First-principles data

DFT (r2SCAN) predicts that Zn migration by the vacancy mechanism in Cu in Fm-3m (path: the lowest for long-range travel, on Cu's site, paired with a vacancy of Cu) has a migration barrier E_m of 0.81 eV.
LAK + Boltzmann transport with a constant relaxation time predicts that MoNiP2 in P6_3/mmc, hexagonal (geometry optimized at the r²SCAN level) (remark: the same calculation in r2SCAN missed its lab check on Hall coefficients for a constant mean free path; the mean Hall coefficient's sign depends on the scattering that is assumed) has an ordinary Hall coefficient for B ∥ a and ω_cτ ≪ 1 at 295 K (R_H < 0 for electrons) of 6.32 ×10⁻¹⁰ m³/C, a 295 K low-field ordinary Hall coefficient (B along c, electrons negative, holes positive) of -8.05 ×10⁻¹⁰ m³/C and an ordinary Hall coefficient R_0 in the weak-field limit at 295 K, averaged over directions (negative for electron-like carriers) of 1.53 ×10⁻¹⁰ m³/C.
r2SCAN ΔSCF on r2SCAN+rVV10 geometries predicts that a surface Mo atom (bonded to 2 O and 10 Mo, and to O of the adsorbate; 1.1 Å below the adsorbate-free surface's top heavy atom) beside reacted CF3COOH (split into C2F3O2 (on Mo) and H (on Mo)) on Mo(110)-(2×1)-O (θ = 1/2, 3-fold hollow sites) (surface concentration Γ = 0.89 nm⁻²) (remark: its lab check passed, but had no case like this; other products may be lower) has a Mo 3d5/2 binding energy (referenced to the Fermi level, calibrated to one measured line) of 228.35 eV, a Mo 3d5/2 core-level shift with respect to the substrate line of 0.46 eV, a ΔBE_initial(Mo 3d5/2) vs. substrate peak of 0.57 eV and a core-hole screening contribution to the Mo 3d5/2 BE shift relative to the substrate signal of -0.11 eV.
rev-vdW-DF2//r2SCAN+rVV10 predicts that the reaction O-H* + MoO2Br2 → O-MoO2Br* + HBr on β-Si3N4(0001) slab carrying 6.0 OH and 6.0 NH surface groups per nm² (cell footprint 1.50 nm²) (remark: not checked against measurements; the slab has a lower form) has a ΔE_rxn (separated reactants → adsorbed products) of 0.01 eV, an energy of the separated products relative to the separated reactants of 0.20 eV and an E_des of the gaseous product of 0.19 eV.
rev-vdW-DF2//r2SCAN+rVV10 gives the reaction Cl* + H* → HCl(g) (recombinative desorption) at the two atoms of one dimer (Ge-Cl and Ge-H) on otherwise clean Si(001)-2×1, with its top two layers of Ge (2.36 nm² cell) (remark: not checked against measurements) a reaction energy with products at infinite separation of 1.57 eV, an energy change of reaction up to the adsorbed products of 1.31 eV and a desorption energy of the gas-phase product of 0.26 eV.
ωB97M-V/SMD//B3LYP-D4 predicts that the aqueous cleavage of the Si-N bond of Si(SiH3)(NH2)2-NHSiH3 (a cluster model of silicon-rich nitride) by H3PO4 (with 3 extra explicit water molecules and 1 M etchant, via an associative route) (remark: this method missed its lab check) has a Gibbs free energy of the reactant complex relative to the separated reactants at 25 °C of -0.8 kJ mol⁻¹, a G_rel of the 1st intermediate (adduct, T = 25 °C, referenced to separated reactants) of -58.9 kJ mol⁻¹, a relative Gibbs energy of TS2 (2 H transfers, 25 °C, separated reactants = 0) of -17.4 kJ mol⁻¹, a G(INT2, adduct) − G(separated reactants) at 25 °C of -34.1 kJ mol⁻¹, a G_rel of the 3rd TS (3 H transfers, T = 25 °C, separated reactants as reference) of 9.1 kJ mol⁻¹ and a ΔG(INT3, adduct) vs. separated reactants at 25 °C of -36.6 kJ mol⁻¹.
r2SCAN on r2SCAN+rVV10 geometries predicts that a Br atom (bonded to Si; one of 3 alike) of intact adsorbed SiBr4 on clean NiSi(010) slab (Miller indices referred to the Pnma cell with b shortest) (surface concentration Γ = 0.89 nm⁻²) (remark: the thin slab distorts; the surface is metastable, as it has a lower form; at best metastable, as a reacted form is lower) has a Br Bader charge (ground state) of -0.64 e and an initial-state Br 3d5/2 CLS range over like atoms (max − min) of 0.18 eV.
hybrid DFT (HSE06) gives an O vacancy (charge +1; the missing O was bonded to 1 In, 1 Ga and 1 Zn; nearest metals Ga at 1.8 Å, Zn at 1.9 Å, In at 2.4 Å, Zn at 3.3 Å and Zn at 3.4 Å) in amorphous In-Ga-Zn-O (In:Ga:Zn = 2:1:2) (remark: not checked against measurements; a learned potential made the glass) an E(q) − [E(q+1) + E(q−1)]/2 (positive means charge state q is never stable) of 1.23 eV.